Computed values

VReCl6 [R3, no. 146] by r2SCAN with spin-orbit coupling in second variation → r2SCAN m_orb at the site with the largest local moment -0.042 μB
RbBiFe2O5 [Cmc21, no. 36] by r2SCAN+rVV10 → formation enthalpy -1.64 eV atom⁻¹
MnSO3F2 [P-1, no. 2] by r2SCAN+U → formation enthalpy -2.00 eV atom⁻¹
Sr2MnCrO6 [Cm] by r2SCAN+U → net magnetization 0.00 Bohr magnetons per atom
Mn(OH)3·H2O [Pc] by r2SCAN+rVV10 → maximum atomic magnetic moment μ_max 3.29 μB, saturation magnetic polarisation Js 0.00 T, energy of the lowest non-ferromagnetic order relative to the ferromagnetic state -4 meV per magnetic atom
Li2IrO4 [P2/c, no. 13] by r²SCAN → maximum atomic magnetic moment μ_max 0.90 μB, saturation magnetic polarisation Js 0.00 T, energy of the lowest non-ferromagnetic order relative to the ferromagnetic state -139 meV per magnetic atom
CsCd4As3 [P4/mmm, no. 123] by r²SCAN → crystal density 5.96 g/cc, energy relative to competing phases -14 meV atom⁻¹, cohesive energy (E_coh) 2.06 eV atom⁻¹
ZnMnTe2 [P4/nmm, no. 129] by r2SCAN+rVV10 → cell volume per atom 28.1 Å^3/atom
Li2Mn4CdAs4 [Pmm2, no. 25] by r²SCAN → crystal density 4.73 g/cc, energy relative to competing phases -13 meV atom⁻¹, cohesive energy (E_coh) 3.14 eV atom⁻¹
Ba2HgO2I2 [C2/m, no. 12] by r2SCAN+rVV10 → crystal density 6.29 g/cc, energy relative to competing phases -83 meV atom⁻¹, cohesive energy (E_coh) 4.02 eV atom⁻¹
Li2AlCrO4 [R-3m, no. 166] by HSE06 → formation enthalpy -2.58 eV atom⁻¹
NaTa2O4Cl3 [I4/mmm, no. 139] by r2SCAN+rVV10 → shear modulus G 33 GPa, E 83 GPa
K4MnAsCl3 [P4/nmm, no. 129] by PBE → maximum atomic magnetic moment μ_max 2.19 μB, saturation magnetic polarisation Js 0.09 T
La2Zn9Al8 [R-3m, no. 166] by r²SCAN → net magnetization 0.00 Bohr magnetons per atom
LiTi3O5 [Cm, no. 8], element: Li by derived from the filling of voids (a learned potential's choice of filling) → gravimetric capacity when filled with Li 113 mAh/g
FeCo2Ir2 [R3m, no. 160] by r²SCAN → formation enthalpy 0.03 eV atom⁻¹